When Pd4Ag5 [I4/mmm] is calculated with HSE06 (remark: doubtful), the density of states within about 0.4 eV of the Fermi energy is 0.274 states/eV per atom.
We ran HSE06 on Sc3Ti2TaN6 [C2/m] and found that its density of states within about 0.4 eV of the Fermi energy is 0.265 states/eV per atom.
When diiron silicide [P-3m1] is calculated with PBEsol, the density of states within about 0.4 eV of the Fermi energy is 0.674 states/eV per atom, the spin polarization near the Fermi level is 22.91 % and the highest spin magnetic moment among all atomic sites is 2.551 Bohr magnetons.
We ran HSE06 on Ag3Cu2NiSn2 [P-4m2] and found that its density of states within about 0.4 eV of the Fermi energy is 0.260 states/eV per atom.